PBEsol predicts that SnInCu₂ (#123) (lattice parameters set to Ag₂InSn values) has a mean carrier speed at the Fermi energy of 10.72 10⁵ m/s. LDA gives TaZrHf₂Se₈ (#10) (+1% [010] uniaxial strain, lateral dimensions fixed) a theoretical energy gap of 0.00 eV.